First-principles data

Crystal & Symmetry & Theory & Result & experimental value \\
\hline
monoclinic Mn$_{2}$(SO$_{4}$)$_{3}$ & C2/c, #15 & r2SCAN+U & theoretical direct gap E$_{g}$^dir 1.40 eV & - \\
CsK4AgP2 & P63/mmc & r2SCAN+rVV10 & theoretical direct gap E$_{g}$^dir 0.93 eV & - \\
triclinic BaCaCo$_{2}$F$_{8}$ & P-1, #2 & hybrid DFT (HSE06) & theoretical direct gap E$_{g}$^dir 5.45 eV & - \\
monoclinic Ba$_{2}$GeO$_{4}$ & P2$_{1}$/m, #11 & hybrid DFT (HSE06) & theoretical direct gap E$_{g}$^dir 5.59 eV; theoretical band gap including spin-orbit coupling 5.59 eV & - \\
orthorhombic Ac$_{2}$(CN$_{2}$)NCl & Cmmm, #65 & hybrid DFT (HSE06) & theoretical direct gap E$_{g}$^dir 3.34 eV; theoretical band gap including spin-orbit coupling 2.59 eV; theoretical minimum vertical band gap in the presence of SOC 3.32 eV & - \\
monoclinic C$_{4}$H$_{8}$MnN$_{2}$O$_{6}$ & C2/c, #15 & hybrid DFT (HSE06) & theoretical direct gap E$_{g}$^dir 4.89 eV & - \\
CdSe & P63mc & GW (G0W0 from r2SCAN) & theoretical direct gap E$_{g}$^dir 1.76 eV; quasiparticle weight at the valence band maximum 0.77; Z factor at the conduction band edge 0.80; theoretical band gap including spin-orbit coupling 1.64 eV; theoretical minimum vertical band gap in the presence of SOC 1.64 eV & CdSe (hexagonal, P63mc): band gap 1.7 eV; CdSe (wurtzite, P63mc): band gap 1.75 eV (300 K) \\
triclinic FeGe$_{4}$P$_{4}$ & P1, #1 & hybrid DFT (HSE06) & theoretical direct gap E$_{g}$^dir 1.87 eV; theoretical band gap including spin-orbit coupling 1.68 eV & - \\
monoclinic Ba$_{2}$SnIr$_{3}$O$_{12}$ & C2, #5 & hybrid DFT (HSE06) & theoretical direct gap E$_{g}$^dir 1.12 eV & - \\
orthorhombic Ba$_{2}$AlSbTe$_{5}$ & Cmc2$_{1}$, #36 & hybrid DFT (HSE06) & theoretical direct gap E$_{g}$^dir 1.91 eV; theoretical band gap including spin-orbit coupling 1.37 eV; theoretical minimum vertical band gap in the presence of SOC 1.67 eV & - \\
monoclinic KAlGe$_{2}$O$_{6}$ & C2/c, #15 & hybrid DFT (HSE06) & theoretical direct gap E$_{g}$^dir 5.36 eV; theoretical band gap including spin-orbit coupling 5.30 eV & - \\
cubic Ba$_{2}$NiRhO$_{6}$ & Fm-3m, #225 & hybrid DFT (HSE06) & theoretical direct gap E$_{g}$^dir 1.24 eV & - \\
tetragonal Fr$_{3}$Mn$_{2}$Cl$_{7}$ & I4/mmm, #139 & hybrid DFT (HSE06) & theoretical direct gap E$_{g}$^dir 5.43 eV; theoretical band gap including spin-orbit coupling 5.28 eV & - \\
monoclinic Be$_{3}$(AsO$_{4}$)$_{2}$·2H$_{2}$O & C2/c, #15 & hybrid DFT (HSE06) & theoretical direct gap E$_{g}$^dir 6.45 eV; theoretical band gap including spin-orbit coupling 6.45 eV & - \\
orthorhombic BaSnS$_{2}$ & Pmc2$_{1}$, #26 & hybrid DFT (HSE06) & theoretical direct gap E$_{g}$^dir 1.24 eV; theoretical band gap including spin-orbit coupling 1.16 eV; theoretical minimum vertical band gap in the presence of SOC 1.23 eV & BaSnS2 (monoclinic, P21/c): band gap 2.4 eV \\
monoclinic Cu$_{3}$BrF$_{4}$ & C2/c, #15 & hybrid DFT (HSE06) & theoretical direct gap E$_{g}$^dir 0.29 eV & - \\